Calculated properties

## Al₂In₃BN₆ (P31m)
PET-OMAD-S (machine-learned potential) results
remark: doubtful: the cell and its end members may not have kept one structure
energy of mixing from InAlN2 and InBN2 in the P3m1 structure: -10.84 meV/atom